According to r2SCAN meta-GGA, BaAl2Hf2O8 (P-3) has a bulk modulus B0 of 73 GPa.

According to DFT (PBEsol), FeIr3 (Pm-3m) has a bulk modulus B0 of 363 GPa.

At the PET-OMat-S (machine-learned potential) level, TaCr2CN2 (P3m1, trigonal) shows a bulk modulus B0 of 319 GPa.

According to r2SCAN meta-GGA, FeRh2Al3 (P4/mmm, tetragonal) has a bulk modulus B0 of 211 GPa.

At the PET-OMat-S (machine-learned potential) level, Sc5Ir6Al (Immm, orthorhombic) shows a bulk modulus B0 of 170 GPa.

At the MACE-MPA-0 (machine-learned potential) level, AlNbO4 (P2/c, monoclinic) shows a bulk modulus B0 of 188 GPa.

According to rigid-ion Morse (force field), MgNi2O3 (C2/m, monoclinic) has a bulk modulus B0 of 185 GPa.

According to PET-OMat-S (machine-learned potential), V3Mn4Si (R-3m) has a bulk modulus B0 of 209 GPa.

According to MACE-MPA-0 (machine-learned potential), Co8Li3ZnGe4 (I4/mmm, tetragonal) has a bulk modulus B0 of 117 GPa.

At the DFT (PBEsol) level, LaLuCu2O4 (P-3m1, trigonal) shows a bulk modulus B0 of 119 GPa.

According to DFT (PBEsol), YScCTe (P63mc, hexagonal) (on the lattice of YScCSe) has a bulk modulus B0 of 149 GPa.

According to PET-OMAD-S (machine-learned potential), ZrTa3Ge2 (Fmm2) has a bulk modulus B0 of 171 GPa.

According to PET-OMat-S (machine-learned potential), ScPtCuSn (F-43m) has a bulk modulus B0 of 121 GPa.

At the DFT (PBEsol) level, TiV4Mo (Cmmm, orthorhombic) shows a bulk modulus B0 of 190 GPa.

According to PET-OMAD-S+D3(BJ) (machine-learned potential), Al6Se5S (P3m1, trigonal) has a bulk modulus B0 of 39 GPa.

According to DFT (PBEsol), SnNi3S4 (P-43m) has a bulk modulus B0 of 61 GPa.

According to r2SCAN meta-GGA, LiVPtHg (F-43m) (on the lattice of LiVPtZn) has a bulk modulus B0 of 264 GPa.

At the DFT (PBEsol) level, Cu2AlGaSSe3 (P1) shows a bulk modulus B0 of 76 GPa.

At the DFT (PBEsol) level, LiAs3O8 (C2/m) shows a bulk modulus B0 of 39 GPa.

According to optPBE-vdW, KZnInCl6 (P312) has a bulk modulus B0 of 22 GPa.

According to DFT (PBEsol), La4BiAs2Te (P2/m, monoclinic) has a bulk modulus B0 of 64 GPa.

At the DFT (PBEsol) level, Y3FeMg5 (P-62m, hexagonal) (remark: not the ground state) shows a bulk modulus B0 of 46 GPa.

According to PET-OMat-S (machine-learned potential), MgAg2SnTe3Se (Amm2, orthorhombic) (Cm order with 42% unlike pairs) has a bulk modulus B0 of 37 GPa.

At the DFT (PBEsol) level, ScNiO3 (R3c) shows a bulk modulus B0 of 183 GPa.

According to r2SCAN meta-GGA, ordered Zr0.5Ti0.5PdSi (R3m, rhombohedral) has a bulk modulus B0 of 153 GPa.

At the MACE-MPA-0 (machine-learned potential) level, Mg2LaTaO6 (R3, rhombohedral) shows a bulk modulus B0 of 117 GPa.

According to PET-MAD-S 1.6 (machine-learned potential), MgSc2HfN4 (P2/m, monoclinic) has a bulk modulus B0 of 197 GPa.

According to r2SCAN meta-GGA, Pd3Sb (Pm-3m, cubic) (on the lattice of Ni3Sb) has a bulk modulus B0 of 548 GPa.

At the MACE-MPA-0 (machine-learned potential) level, CdIn2GeP4 (I-42m, tetragonal) shows a bulk modulus B0 of 67 GPa.

At the MACE-MPA-0 (machine-learned potential) level, Sc4RhPt2Pd (R-3m, rhombohedral) shows a bulk modulus B0 of 126 GPa.

According to rVV10, B3N2As (R32, rhombohedral) has a bulk modulus B0 of 57 GPa.

At the SevenNet-0 (machine-learned potential) level, BeCu3Te4 (P-43m, cubic) shows a bulk modulus B0 of 59 GPa.